Computed values

| compound | space group | functional | energy of mixing from HfTiSnS6 and HfTiSnSe6 in the Cm structure [meV/atom] |
|---|---|---|---|
| HfTiSnSe₂S₄ | No. 8 | HSE06+D3 | -15.08 |